Calculations on wurtzite-structure AlN with 12.5% cation-site occupancy by germanium and 4.17% charge-compensating metal-site vacancies (zero stress, single Al40Ge6N48 SQS, homogeneous polarization switching via the nonpolar h-BN-like phase) with r2SCAN+rVV10 yield a mean anion displacement between the two polarization states, relative to the cations of 1.181 Å and an average effective charge carried by an anion during switching of -2.99 e.
With r2SCAN+rVV10, we obtain for polar Pca2₁ HfO2 containing Pb on 3.12% of cation sites together with compensating O-site vacancies on 1.56% of O sites (cell relaxed to zero stress, single Hf31PbO63 SQS, all units switched together via the tetragonal structure) (remark: the tetragonal structure is no minimum here, so the path may pass by others) a mean anion displacement between the two polarization states, relative to the cations of 0.528 Å and an average effective charge carried by an anion during switching of -1.97 e.
Calculations on polar orthorhombic (Pca21) HfO2 with In on 12.5% of the cation sites and compensating vacancies on 3.12% of the O sites (stress-free, one quasi-random Hf28In4O62 cell, uniform polarization reversal through the tetragonal structure) with r2SCAN+rVV10 (remark: the tetragonal structure is no minimum here, so the path may pass by others) yield a mean anion displacement between the two polarization states, relative to the cations of 0.474 Å and an average effective charge carried by an anion during switching of -1.95 e.
Calculations on polar Pca2₁ Hf0.5Zr0.5O2 containing Sc on 6.25% of cation sites together with compensating O-site vacancies on 1.56% of O sites (film orientation (001), biaxial strain -2%, one Hf15Zr15Sc2O63 SQS, switching path: uniform, via Pbcm, oxygen through the cation planes) with r2SCAN+rVV10 yield a mean anion displacement between the two polarization states, relative to the cations of 0.694 Å and an average effective charge carried by an anion during switching of -1.96 e.
With r2SCAN+rVV10, we obtain for wurtzite Al0.75Sc0.25N with La on 16.7% of the cation sites ((0001) film at +1% biaxial strain, one quasi-random Al28Sc12La8N48 cell, uniform polarization reversal through the layered hexagonal structure) a mean anion displacement between the two polarization states, relative to the cations of 1.055 Å and an average effective charge carried by an anion during switching of -3.01 e.
With r2SCAN+rVV10, we obtain for Er-doped wurtzite AlN with Er on 41.7% of cation sites (zero stress, single Al28Er20N48 SQS, homogeneous polarization switching via the nonpolar h-BN-like phase) a mean anion displacement between the two polarization states, relative to the cations of 1.084 Å and an average effective charge carried by an anion during switching of -3.01 e.
With r2SCAN+rVV10, we obtain for polar orthorhombic (Pca21) HfO2 with Ti on 6.25% of the cation sites ((001) film at -1% biaxial strain, one quasi-random Hf30Ti2O64 cell, uniform polarization reversal with the polar and spacer layers swapping roles) a mean anion displacement between the two polarization states, relative to the cations of 0.587 Å and an average effective charge carried by an anion during switching of -1.99 e.
With r2SCAN+rVV10, we obtain for polar orthorhombic (Pca21) Hf0.5Zr0.5O2 with Ti on 6.25% of the cation sites (0% biaxially strained (111) film, disorder represented by a single Hf15Zr15Ti2O64 SQS, concerted polarization flip along the tetragonal pathway) a mean anion displacement between the two polarization states, relative to the cations of 0.565 Å and an average effective charge carried by an anion during switching of -1.96 e.